Computed values

InGaZnO4 in the amorphous state, O atom (bonded to 1 In, 2 Ga and 1 Zn; 2.87 Å from the defect) at an O vacancy (charge 0; the missing O was bonded to 1 Ga and 3 Zn; nearest metals Ga at 1.5 Å, Zn at 1.5 Å, Zn at 2.6 Å, Zn at 2.7 Å and Ga at 3.6 Å) | LAK on r2SCAN geometries (remark: such values missed their lab check; a learned potential made the glass) | quadrupole coupling C_Q of ¹⁷O: 3.53 MHz